First-principles data

When tetragonal Sc$_2$RuNi [P4/mmm, #123] is calculated with OFR2, the cell volume per atom is 15.7 Å3/atom.
When tetragonal Sr$_2$HgP$_2$ [I4/mmm, #139] is calculated with PBEsol+D3 (remark: doubtful: the gap is so narrow that the bands may be crossed or inverted), the calculated min. direct gap is 0.989 eV.
When chalcopyrite CdSnP$_2$ [I$\bar{4}$2d, #122] (+4.5% shear strain between [110] and [001]) is calculated with DFT-LDA (remark: without LO-TO splitting), the highest optical phonon frequency at Γ is 350 cm⁻¹.
When orthorhombic TaWV$_2$S$_8$ [Pmm2, #25] (+2.4% biaxial strain in the (010) plane, other dimensions held) is calculated with HSEsol, the magnetization M is 0.25 Bohr magnetons per atom.
When tetragonal BaCuZnAs$_2$ [I$\bar{4}$m2, #119] is calculated with DFT (PBEsol), the C33 is 63.81 GPa, the C44 is 31.38 GPa, the direction-averaged Drude plasma frequency is 3.827 eV, the in-plane Drude plasma frequency is 3.783 eV, the c-axis Drude plasma frequency is 3.915 eV and the mean ρ$_0$ × λ over crystal directions is 19.70 10⁻¹⁶ Ω m².
We ran rVV10 on monoclinic TaPt$_5$ [C2/m, #12] (+3% biaxial strain in the (001) plane) and found that its cell volume per atom is 16.9 Å3/atom.
When monoclinic Ca$_2$FeN$_2$ [C2/m, #12] is calculated with MACE-MPA-0 (machine-learned potential) (remark: not the ground state), the cell volume per atom is 15.3 Å3/atom.
We ran DFT (PBEsol) on K2SiCl6 [Fm-3m] (on the lattice of Rb2SiCl6) and found that its static relative permittivity is 10.0.